compound & space group & system & functional & remark & result \\
\hline
orthorhombic Pd4Ag2AlGa & Pmmm, no. 47 & 2/2 superlattice & DFT-PBEsol & - & electronic DOS in a window of about ±0.4 eV centered on the Fermi energy 0.292 states/eV per atom \\
Co2Cu & I4/mmm & - & DFT-r2SCAN & doubtful: it includes the strain energy of another functional's geometry & E_f 0.12 eV per atom \\
trigonal ScTiCuAl3 & P3m1, no. 156 & 1/1 superlattice & DFT (LDA) & doubtful: it includes the strain energy of another functional's geometry & E_f -0.38 eV per atom \\
orthorhombic TiSnO4 & Pca21, no. 29 & 2/2 superlattice & DFT-r2SCAN & - & median energy of optical transitions 6.956 eV \\
monoclinic MgZnPN3 & Cm, no. 8 & 2/2 superlattice & DFT-HSE06 & - & density 4.242 g cm⁻³; mean nearest-neighbour (NN) spacing 1.762 angstrom; cell length a 5.534 angstrom; b-axis length 9.516 angstrom; lattice constant c 9.673 angstrom; lattice angle β of the conventional cell 90.10 ° \\
Ge2InGaBi2Se2 & P3m1 & 1 + 1 superlattice & r2SCAN+D3(BJ) & - & hole conductivity effective mass (directional harmonic mean) 0.254 m_0 \\
rock salt manganese(II) oxide & - & - & DFT-r2SCAN & not the ground state & net spin moment 2.50 Bohr magnetons per atom \\
trigonal HfTiS4 & P-3m1, no. 164 & 1/1 superlattice & DFT (LDA) & doubtful: the gap is so narrow that the bands may be inverted & average electron effective mass 0.71 m_0 \\
rhombohedral Nb2Mo2C3 & R3m, no. 160 & 4/4 superlattice & DFT-PBEsol & - & E_f -0.34 eV per atom \\
NiZnGa & P42/mmc & - & WC & - & electronic DOS in a window of about ±0.4 eV centered on the Fermi energy 0.378 states/eV per atom \\
Mg4Ru2CuAg & P4/mmm & 2 + 2 superlattice & HSE12s & - & electronic DOS in a window of about ±0.4 eV centered on the Fermi energy 0.336 states/eV per atom \\
orthorhombic Mo4Co2CuNi & Pmm2, no. 25 & 2/2 superlattice & DFT-HSE06 & doubtful: it includes the strain energy of another functional's geometry & E_f 0.37 eV per atom \\
trigonal AlGaN2 & P3m1, no. 156 & 3/3 superlattice & PET-MAD-S 1.6 (machine-learned potential) & - & ΘD (elastic) 750.4 K \\
tetragonal HfFeIr2Co2Al2 & P-4m2, no. 115 & - & DFT-r2SCAN & - & net spin moment 0.75 Bohr magnetons per atom \\
Sn2ZnCdTe4 & P3m1 & 1 + 1 superlattice & DFT-HSE06 & - & computed band-gap energy 0.48 eV \\
rhombohedral Ac2H2ClFI2 & R3m, no. 160 & 1/1 superlattice & PET-MAD-S 1.6+D3(BJ) (machine-learned potential) & - & E_f -2.12 eV per atom \\
BaSrCaSnO & Pmmm & 1 + 1 superlattice & DFT (LDA) & doubtful: it includes the strain energy of another functional's geometry & E_f -1.74 eV per atom \\
monoclinic CaScCuSe3 & P21/m, no. 11 & - & DFT-PBEsol & - & E_f -1.45 eV per atom \\
hexagonal AgNiIn2 & P-6m2, no. 187 & - & DFT-PBEsol & - & ΘD (elastic) 187.6 K \\
trigonal Ir2Pb3 & P-3m1, no. 164 & - & DFT-HSE06 & doubtful: it relaxed to a cell whose proportions differ from the given one's by over 8% & electronic DOS in a window of about ±0.4 eV centered on the Fermi energy 0.354 states/eV per atom \\
Heusler NbCo2Al & Fm-3m, no. 225 & - & PBEsol+DMFT & - & largest local d moment surviving at long times in the paramagnet 0.544 Bohr magnetons; max. instantaneous d moment 1.707 Bohr magnetons; quasiparticle mass enhancement 2.002 \\
orthorhombic PrFeGe2 & Cmcm, no. 63 & - & DFT-PBEsol & - & V/N 17.9 A^3/atom \\
tetragonal Hf2Zr2MnFe3 & P4mm, no. 99 & 2/2 superlattice & DFT-r2SCAN & - & net spin moment 0.58 Bohr magnetons per atom \\
monoclinic YBiO4 & C2/c, no. 15 & - & DFT-PBEsol & - & average electron effective mass 0.31 m_0 \\
orthorhombic Sn2MoWO8 & Imm2, no. 44 & 1/1 superlattice & DFT-PBEsol & - & electronic DOS in a window of about ±0.4 eV centered on the Fermi energy 0.361 states/eV per atom; spin polarization P close to the Fermi level 12.33 %; max. atomic spin moment ms 1.818 Bohr magnetons \\
HfNbSeSTe2 & P3m1 & 1 + 1 superlattice & PBEsol+DMFT & - & largest local d moment surviving at long times in the paramagnet 0.315 Bohr magnetons; max. instantaneous d moment 1.760 Bohr magnetons; quasiparticle mass enhancement 1.178 \\
rhombohedral Hf2GaB & R3m, no. 160 & - & DFT-PBEsol & - & E_f -0.43 eV per atom \\
tetragonal MoWB & P4/nbm, no. 125 & 2/2 superlattice & DFT-HSE06 & - & V/N 12.1 A^3/atom \\
PbZnSeTe & - & sheet, two layers, parallel, Se over Zn & r2SCAN+D3(BJ) & - & computed band-gap energy 1.30 eV \\
tetragonal Al6BiSbTe4 & P4/nmm, no. 129 & 2/2 superlattice & DFT-PBEsol & - & electronic DOS in a window of about ±0.4 eV centered on the Fermi energy 0.350 states/eV per atom \\
Mn2Fe4SiGe & P4/mmm & 1 + 1 superlattice & DFT-PBEsol & - & E_f -0.22 eV per atom \\
tetragonal Fe2CuCo2NiGa2 & P-4m2, no. 115 & - & DFT-r2SCAN & doubtful: it includes the strain energy of another functional's geometry & E_f -0.14 eV per atom \\